Relaxed structures from a DFT study of Ni on Ga's site at the As core of the Frank partial of vacancy type in GaAs (F-43m)

They can include metastable forms and reference structures, such as a clean host or a free molecule. Learned potentials proposed many of the starting structures, and made any amorphous part.

The defect in the dipole's cell (As308Ga307Ni, charge +2, net moment 1.3 μB), relaxed in r2SCAN:
616
Lattice="21.3215 -21.2769 -1.8854 20.0624 21.2769 1.9412 0 0 16.0337" pbc="T T T"
Ga 26.286 -11.05 0.03
As 26.288 -8.592 0.034
Ga 28.538 -7.634 0.008
As 33.071 -7.466 0.034
Ga 7.862 -6.64 0.04
As 21.704 -5.31 0.05
As 28.51 -5.223 0.023
As 14.839 -4.941 0.048
Ga 24.007 -4.548 0.041
As 7.907 -4.171 0.027
Ga 30.553 -3.895 0.036
Ga 10.269 -3.625 -0.042
Ga 3.349 -2.956 0.029
As 24.102 -2.113 0.037
Ga 29.543 -1.705 0.036
Ga 26.367 -1.229 0.022
As 3.493 -0.473 0.041
As 37.71 -0.355 0.049
As 19.11 -18.341 0.09
Ga 21.498 -17.581 0.092
As 21.586 -15.118 0.072
Ga 23.943 -14.342 0.059
Ga 16.947 -14.099 0.076
As 23.968 -11.879 0.051
As 16.998 -11.631 0.068
Ga 19.346 -10.948 0.063
Ga 12.432 -10.402 0.075
As 19.375 -8.497 0.059
As 12.442 -7.944 0.084
Ga 21.699 -7.756 0.051
Ga 14.809 -7.38 0.053
Ga 35.273 -6.263 0.055
Ga 17.189 -4.323 0.059
As 35.279 -3.737 0.052
Ga 37.638 -2.85 0.056
As 17.239 -1.902 0.076
Ga 19.559 -1.169 0.062
Ga 12.601 -0.545 0.053
As 12.529 1.866 0.838
Ga 9.496 7.494 1.796
As 7.37 6.16 1.945
As 9.551 9.975 1.86
Ga 11.682 11.318 1.917
Ga 27.463 -14.299 2.036
As 27.475 -11.799 2.04
Ga 29.696 -10.661 2.005
As 29.766 -8.191 2.026
Ga 25.149 -7.776 2.041
Ga 31.89 -6.799 2.042
As 25.147 -5.324 2.042
Ga 27.408 -4.402 2.027
As 31.887 -4.281 2.04
Ga 13.716 -4.072 2.035
As 4.502 -3.834 2.03
Ga 6.888 -3.164 2.03
Ga 34.056 -2.935 2.048
As 27.728 -1.969 2.03
As 13.677 -1.655 2.019
Ga 22.997 -1.25 2.046
As 7.167 -0.654 2.012
As 34.067 -0.307 2.041
Ga 4.812 0.317 2.015
Ga 31.877 0.989 2.03
As 22.988 1.178 2.041
Ga 25.299 1.949 2.03
Ga 18.508 2.108 2.047
As 5.008 2.815 1.997
As 32.159 3.473 2.021
Ga 7.443 3.589 1.971
Ga 34.545 4.03 2.024
As 25.306 4.358 2.022
As 18.53 4.536 2.037
Ga 27.653 4.925 2.019
Ga 20.827 5.31 2.022
As 34.653 6.518 2.012
As 27.728 7.361 2.004
As 14.114 7.668 1.962
As 20.851 7.747 1.997
Ga 30.108 7.864 2.007
Ga 23.167 8.483 1.997
Ga 16.359 8.598 1.978
As 30.124 10.323 1.997
As 23.19 10.926 1.983
As 16.312 11.034 1.961
Ga 25.53 11.606 1.988
Ga 18.619 11.874 1.969
As 25.561 14.053 1.976
As 18.637 14.326 1.959
Ga 20.977 15.108 1.967
As 21.042 17.566 1.959
As 22.693 -18.406 2.097
Ga 17.941 -17.489 2.093
As 25.123 -15.151 2.067
As 18.064 -15.009 2.08
Ga 20.426 -14.278 2.077
As 20.478 -11.814 2.067
As 13.546 -11.334 2.069
Ga 22.814 -11.049 2.057
Ga 15.899 -10.711 2.071
As 22.838 -8.59 2.053
As 15.918 -8.256 2.068
As 8.958 -7.562 2.052
Ga 18.268 -7.62 2.063
Ga 11.307 -6.958 2.058
As 18.29 -5.181 2.064
As 11.317 -4.47 2.06
Ga 20.608 -4.454 2.056
As 20.686 -2.016 2.056
Ga 16.073 -1.061 2.057
Ga 38.95 0.456 2.051
As 16.226 1.333 2.066
Ga 13.979 5.284 2.17
As 11.543 4.807 2.608
As 12.698 1.588 3.334
As 10.853 6.932 3.719
Ga 12.907 8.309 3.933
As 12.892 10.732 3.937
As 15.148 14.257 3.949
As 19.968 20.878 3.948
Ga 26.277 -11.049 4.048
As 26.282 -8.59 4.048
As 12.445 -7.93 4.039
Ga 28.519 -7.607 4.027
As 28.5 -5.205 4.036
Ga 30.553 -3.893 4.043
Ga 3.351 -2.957 4.025
As 17.233 -1.892 4.047
Ga 29.54 -1.705 4.018
Ga 19.553 -1.16 4.045
Ga 26.371 -1.238 4.048
As 3.5 -0.473 3.996
Ga 1.162 0.399 3.994
As 30.536 0.491 4.039
Ga 35.361 0.516 4.037
As 26.402 1.144 4.044
Ga 21.854 2.021 4.041
Ga 15.03 2.136 4.005
As 35.62 3.047 4.032
Ga 3.769 3.649 3.982
As 28.74 4.115 4.042
As 21.914 4.455 4.033
Ga 31.129 4.476 4.038
Ga 24.225 5.193 4.039
Ga 17.448 5.363 4.049
As 31.213 6.937 4.016
Ga 33.579 7.48 4.019
As 24.277 7.623 4.002
As 17.452 7.791 4
Ga 26.618 8.277 3.987
Ga 19.749 8.596 4.004
As 26.644 10.712 3.986
As 19.753 11.041 3.98
Ga 29.019 11.253 3.998
Ga 15.135 11.784 3.961
Ga 22.08 11.802 3.985
As 22.12 14.257 3.973
Ga 24.473 14.971 3.982
Ga 17.467 15.135 3.96
As 17.501 17.602 3.95
Ga 19.87 18.402 3.958
As 19.113 -18.342 4.1
Ga 21.501 -17.583 4.103
As 21.584 -15.12 4.085
Ga 23.939 -14.346 4.076
Ga 16.948 -14.105 4.082
As 23.963 -11.881 4.064
As 17 -11.636 4.073
Ga 19.349 -10.95 4.072
Ga 12.439 -10.389 4.057
As 19.378 -8.498 4.067
Ga 21.703 -7.759 4.06
As 33.071 -7.463 4.051
Ga 14.806 -7.348 4.069
Ga 7.858 -6.632 4.056
Ga 35.274 -6.258 4.062
As 21.709 -5.312 4.059
As 14.823 -4.9 4.066
Ga 24.013 -4.552 4.05
Ga 17.182 -4.314 4.063
As 7.895 -4.158 4.059
As 35.278 -3.734 4.052
Ga 37.637 -2.847 4.064
As 24.104 -2.117 4.053
Ga 12.667 -0.743 4.069
As 37.709 -0.352 4.054
Ga 8.226 0.11 4.138
As 19.547 1.271 4.077
As 8.536 2.612 4.054
As 15.184 4.518 4.102
Ga 10.261 -3.635 4.166
Ga 10.977 3.115 4.288
As 10.336 -1.209 4.795
Ga 28.617 1.823 4.798
Ga 9.543 7.343 5.823
As 9.595 9.881 5.849
As 7.344 6.149 5.912
Ga 11.682 11.318 5.939
As 27.486 -11.809 6.045
Ga 29.71 -10.674 5.976
As 29.773 -8.198 6.015
Ga 31.886 -6.785 6.048
As 4.464 -3.848 6.039
As 27.747 -1.974 6.049
Ga 4.657 0.338 6.028
Ga 31.936 0.868 6.04
As 22.938 1.168 6.044
Ga 25.221 1.909 6.034
As 4.948 2.82 6.002
As 32.157 3.41 6.03
Ga 7.36 3.605 6.022
Ga 34.531 4.02 6.035
As 25.344 4.34 6.026
Ga 27.676 5.059 6.023
Ga 20.82 5.299 6.042
As 34.652 6.51 6.026
As 14.001 7.532 5.956
As 27.715 7.458 6.011
As 20.866 7.739 6.003
Ga 30.112 7.883 6.014
Ga 16.259 8.527 5.992
Ga 23.179 8.486 6.005
As 30.133 10.339 6.005
As 23.193 10.926 5.991
As 16.285 10.986 5.969
Ga 25.537 11.589 5.996
Ga 18.596 11.85 5.979
As 25.562 14.042 5.989
As 18.627 14.311 5.967
Ga 20.969 15.1 5.973
As 21.041 17.561 5.962
As 22.69 -18.406 6.116
Ga 17.942 -17.488 6.102
As 25.135 -15.15 6.081
As 18.063 -15.007 6.09
Ga 20.425 -14.277 6.088
Ga 27.488 -14.313 6.059
As 20.479 -11.813 6.078
As 13.536 -11.312 6.074
Ga 22.815 -11.048 6.071
Ga 15.897 -10.72 6.073
As 22.839 -8.589 6.066
As 15.915 -8.269 6.063
Ga 25.151 -7.774 6.057
As 8.972 -7.57 6.057
Ga 18.264 -7.622 6.068
Ga 11.356 -7.087 6.07
As 25.149 -5.323 6.057
As 18.281 -5.184 6.066
As 11.403 -4.655 6.072
Ga 20.599 -4.457 6.059
Ga 27.413 -4.407 6.052
As 31.885 -4.267 6.051
Ga 13.73 -3.98 6.073
Ga 6.828 -3.166 6.061
Ga 34.071 -2.947 6.058
As 20.652 -2.021 6.059
As 13.834 -1.522 6.088
Ga 22.969 -1.26 6.051
Ga 16.193 -1.026 6.07
As 6.916 -0.635 6.08
As 34.128 -0.336 6.05
Ga 38.959 0.455 6.059
As 16.044 1.377 6.112
Ga 18.383 2.119 6.067
As 18.517 4.542 6.07
Ga 13.914 5.086 6.09
As 12.104 3.446 6.407
As 10.375 -1.181 7.327
Ga 28.616 1.824 7.272
As 10.705 6.868 7.867
Ga 12.834 8.21 7.949
As 12.875 10.669 7.945
Ga 28.548 -7.647 8.047
As 7.91 -4.169 8.042
Ga 10.271 -3.613 7.974
Ga 3.348 -2.956 8.045
Ga 26.365 -1.232 8.037
Ga 8.326 0.205 7.957
Ga 1.156 0.399 8.034
As 30.534 0.491 8.039
As 26.399 1.15 8.029
As 19.559 1.264 8.044
As 8.576 2.826 8.047
As 35.622 3.045 8.039
Ga 3.763 3.652 8.007
As 28.738 4.121 8.011
As 21.926 4.452 8.041
Ga 31.129 4.477 8.017
Ga 24.233 5.192 8.014
As 31.213 6.938 8.017
Ga 33.576 7.495 8.023
As 24.276 7.622 8.014
As 17.457 7.79 7.989
Ga 26.617 8.274 8.032
Ga 19.752 8.593 7.996
As 26.641 10.709 8.011
As 19.753 11.037 7.984
Ga 29.014 11.25 8.008
Ga 15.112 11.765 7.963
Ga 22.078 11.797 7.991
As 15.14 14.248 7.956
As 22.111 14.25 7.981
Ga 24.459 14.961 7.986
Ga 17.463 15.132 7.966
As 17.502 17.602 7.957
Ga 19.876 18.405 7.964
As 19.993 20.882 7.954
As 19.111 -18.341 8.11
Ga 21.499 -17.58 8.116
As 21.588 -15.117 8.094
Ga 23.946 -14.342 8.087
Ga 16.948 -14.097 8.093
As 23.973 -11.879 8.074
As 16.998 -11.628 8.083
Ga 26.294 -11.052 8.06
Ga 19.346 -10.946 8.08
Ga 12.432 -10.4 8.091
As 26.293 -8.594 8.059
As 19.373 -8.494 8.074
As 12.442 -7.942 8.099
Ga 21.698 -7.755 8.067
As 33.067 -7.456 8.057
Ga 14.809 -7.375 8.063
Ga 7.864 -6.639 8.056
Ga 35.272 -6.258 8.073
As 21.701 -5.308 8.065
As 28.516 -5.233 8.052
As 14.833 -4.936 8.054
Ga 24.005 -4.548 8.057
Ga 17.185 -4.321 8.073
Ga 30.555 -3.897 8.062
As 35.279 -3.734 8.069
Ga 37.638 -2.849 8.074
As 24.098 -2.113 8.054
As 17.234 -1.9 8.091
Ga 29.541 -1.707 8.058
Ga 19.553 -1.167 8.076
Ga 12.691 -0.578 8.076
As 3.491 -0.471 8.056
As 37.711 -0.353 8.066
Ga 35.362 0.514 8.063
Ga 21.862 2.018 8.05
As 15.13 4.527 8.122
Ga 17.404 5.364 8.079
Ga 14.964 2.126 8.221
Ga 10.692 4.369 8.158
As 12.6 1.763 8.842
Ga 9.467 7.558 9.829
As 14.1 7.663 9.948
As 9.537 10.013 9.909
Ga 11.682 11.333 9.938
Ga 27.405 -4.4 10.046
As 4.499 -3.835 10.046
Ga 6.886 -3.171 10.044
As 27.725 -1.967 10.047
As 7.163 -0.658 10.029
Ga 4.804 0.314 10.034
Ga 31.878 0.988 10.046
Ga 25.297 1.949 10.045
As 4.965 2.815 10.027
As 32.159 3.473 10.037
Ga 7.362 3.607 10.034
Ga 34.546 4.03 10.04
As 25.305 4.358 10.039
Ga 27.653 4.925 10.035
Ga 20.834 5.309 10.044
As 7.357 6.178 9.966
As 34.653 6.519 10.029
As 27.728 7.361 10.021
As 20.853 7.747 10.012
Ga 30.109 7.864 10.023
Ga 23.168 8.484 10.014
Ga 16.346 8.596 9.985
As 30.125 10.323 10.014
As 23.19 10.926 9.999
As 16.309 11.034 9.972
Ga 25.53 11.607 10.004
Ga 18.616 11.873 9.984
As 25.562 14.054 9.992
As 18.636 14.326 9.974
Ga 20.977 15.108 9.983
As 21.041 17.566 9.975
As 22.692 -18.408 10.125
Ga 17.94 -17.489 10.111
As 25.13 -15.154 10.096
As 18.063 -15.009 10.097
Ga 20.425 -14.278 10.097
Ga 27.475 -14.308 10.078
As 20.477 -11.813 10.084
As 27.482 -11.808 10.075
As 13.545 -11.333 10.084
Ga 22.813 -11.048 10.076
Ga 15.898 -10.708 10.086
Ga 29.715 -10.693 10.079
As 22.836 -8.589 10.07
As 15.914 -8.252 10.082
As 29.775 -8.214 10.074
Ga 25.147 -7.775 10.06
As 8.956 -7.564 10.068
Ga 18.265 -7.617 10.079
Ga 11.306 -6.96 10.074
Ga 31.892 -6.808 10.074
As 25.145 -5.323 10.059
As 18.285 -5.178 10.081
As 11.318 -4.474 10.075
Ga 20.603 -4.451 10.072
As 31.889 -4.288 10.065
Ga 13.725 -4.103 10.066
Ga 34.057 -2.938 10.069
As 20.679 -2.013 10.073
As 13.693 -1.703 10.063
Ga 22.991 -1.248 10.062
Ga 16.076 -1.073 10.088
As 34.067 -0.309 10.059
Ga 38.95 0.456 10.069
As 22.984 1.18 10.058
As 16.255 1.319 10.1
Ga 18.524 2.1 10.074
As 18.543 4.529 10.061
Ga 14.001 5.273 10.136
As 11.58 4.753 10.542
As 12.755 1.498 11.411
As 10.86 6.861 11.7
Ga 12.896 8.284 11.924
As 12.888 10.715 11.949
Ga 3.35 -2.958 12.044
Ga 29.54 -1.703 12.037
As 3.498 -0.476 12.015
Ga 1.16 0.397 12.013
Ga 15.051 2.12 12.038
As 35.62 3.047 12.049
Ga 3.767 3.646 12.028
As 31.213 6.937 12.033
Ga 33.579 7.481 12.035
As 24.277 7.623 12.018
As 17.447 7.79 12.007
Ga 26.618 8.277 12.004
Ga 19.747 8.595 12.016
As 26.643 10.711 12.002
As 19.752 11.04 11.995
Ga 29.018 11.251 12.015
Ga 15.13 11.779 11.973
Ga 22.079 11.801 12.001
As 15.147 14.253 11.964
As 22.119 14.256 11.989
Ga 24.472 14.969 11.998
Ga 17.466 15.133 11.975
As 17.501 17.601 11.967
Ga 19.869 18.402 11.975
As 19.967 20.878 11.966
As 19.111 -18.343 12.119
Ga 21.5 -17.584 12.125
As 21.584 -15.121 12.104
Ga 23.941 -14.347 12.098
Ga 16.946 -14.103 12.098
As 23.959 -11.882 12.083
As 16.997 -11.635 12.088
Ga 26.273 -11.051 12.07
Ga 19.345 -10.949 12.088
Ga 12.438 -10.39 12.074
As 26.279 -8.59 12.067
As 19.374 -8.497 12.082
As 12.444 -7.933 12.055
Ga 21.699 -7.757 12.075
Ga 28.513 -7.602 12.05
As 33.08 -7.489 12.073
Ga 14.808 -7.358 12.095
Ga 7.854 -6.637 12.072
Ga 35.275 -6.269 12.082
As 21.705 -5.31 12.074
As 28.496 -5.201 12.055
As 14.826 -4.914 12.1
Ga 24.009 -4.549 12.065
Ga 17.182 -4.318 12.088
As 7.891 -4.165 12.075
Ga 30.551 -3.893 12.061
As 35.279 -3.741 12.071
Ga 37.637 -2.85 12.082
As 24.101 -2.114 12.067
As 17.233 -1.896 12.079
Ga 19.553 -1.163 12.07
Ga 26.367 -1.234 12.062
Ga 12.687 -0.797 12.131
As 37.708 -0.354 12.071
As 30.537 0.492 12.055
Ga 35.36 0.515 12.054
As 26.4 1.148 12.059
As 19.556 1.269 12.106
Ga 21.86 2.021 12.065
As 8.53 2.593 12.059
As 28.74 4.116 12.059
As 15.179 4.51 12.092
As 21.917 4.454 12.055
Ga 31.13 4.476 12.054
Ga 24.227 5.193 12.058
Ga 17.445 5.361 12.063
Ga 10.257 -3.647 12.181
Ga 8.225 0.095 12.155
Ga 10.988 3.036 12.176
As 10.335 -1.226 12.813
Ga 28.617 1.824 12.815
As 7.372 6.105 13.943
Ga 9.632 7.17 13.889
As 9.642 9.774 13.906
Ga 29.719 -10.694 13.979
As 29.775 -8.213 14.024
Ga 4.66 0.334 14.046
As 4.984 2.81 14.029
As 32.157 3.41 14.047
As 25.346 4.341 14.045
Ga 27.678 5.06 14.041
As 34.65 6.511 14.042
As 27.714 7.459 14.028
As 14.021 7.583 13.962
As 20.862 7.74 14.018
Ga 30.112 7.883 14.031
Ga 23.176 8.484 14.021
Ga 16.283 8.552 14.004
As 30.132 10.338 14.022
As 23.19 10.924 14.007
As 16.29 11.002 13.983
Ga 11.686 11.281 13.965
Ga 25.535 11.586 14.012
Ga 18.602 11.857 13.995
As 25.559 14.039 14.005
As 18.629 14.315 13.983
Ga 20.971 15.101 13.99
As 21.041 17.562 13.979
As 22.7 -18.407 14.132
Ga 17.939 -17.489 14.119
As 25.146 -15.156 14.096
As 18.06 -15.008 14.106
Ga 20.421 -14.277 14.103
Ga 27.505 -14.325 14.074
As 20.474 -11.813 14.093
As 27.49 -11.818 14.058
As 13.535 -11.313 14.092
Ga 22.809 -11.046 14.085
Ga 15.897 -10.724 14.093
As 22.834 -8.587 14.08
As 15.917 -8.274 14.087
Ga 25.144 -7.77 14.07
As 8.97 -7.572 14.074
Ga 18.265 -7.625 14.088
Ga 11.355 -7.092 14.088
Ga 31.887 -6.796 14.06
As 25.145 -5.319 14.07
As 18.284 -5.188 14.087
As 11.402 -4.662 14.09
Ga 20.601 -4.459 14.079
Ga 27.405 -4.394 14.063
As 31.886 -4.276 14.065
Ga 13.731 -3.992 14.11
As 4.464 -3.85 14.056
Ga 6.828 -3.167 14.077
Ga 34.071 -2.951 14.074
As 20.657 -2.024 14.08
As 27.745 -1.964 14.061
Ga 22.973 -1.26 14.07
Ga 16.186 -1.024 14.099
As 6.915 -0.64 14.101
As 34.128 -0.338 14.067
Ga 38.958 0.453 14.076
Ga 31.937 0.868 14.057
As 22.943 1.168 14.066
As 16.047 1.383 14.149
Ga 25.225 1.91 14.053
Ga 18.39 2.12 14.095
Ga 7.433 3.565 14.097
Ga 34.531 4.021 14.052
As 18.509 4.544 14.088
Ga 13.967 5.161 14.076
Ga 20.815 5.3 14.06
As 13.83 -1.534 14.153
As 11.809 3.978 14.268
As 10.326 -1.191 15.341
Ga 28.617 1.826 15.288
Ga 8.309 0.259 15.976
As 26.402 1.152 16.048
Ga 3.783 3.643 16.023
As 28.739 4.122 16.028
Ga 31.13 4.478 16.035
Ga 24.232 5.192 16.032
As 10.813 6.582 15.957
As 31.213 6.938 16.034
Ga 33.575 7.495 16.04
As 24.274 7.622 16.031
As 17.455 7.795 16.007
Ga 12.843 8.145 15.991
Ga 26.615 8.274 16.049
Ga 19.754 8.593 16.013
As 12.875 10.625 15.968
As 26.64 10.707 16.028
As 19.752 11.038 16.001
Ga 29.013 11.248 16.025
Ga 15.109 11.747 15.985
Ga 22.078 11.797 16.008
As 15.14 14.235 15.975
As 22.11 14.249 15.998
Ga 24.459 14.959 16.003
Ga 17.462 15.127 15.984
As 17.501 17.598 15.974
Ga 19.875 18.403 15.982
As 19.992 20.88 15.973
Ga 1.159 0.398 16.051
As 30.534 0.493 16.056
Ga 35.361 0.513 16.079
As 19.562 1.263 16.066
Ga 21.865 2.018 16.071
As 8.761 2.806 16.066
As 35.62 3.044 16.056
As 21.925 4.452 16.057
As 15.087 4.56 16.148
Ga 17.386 5.369 16.09
Ga 14.939 2.168 16.229
Ni 11.03 4.152 16.404
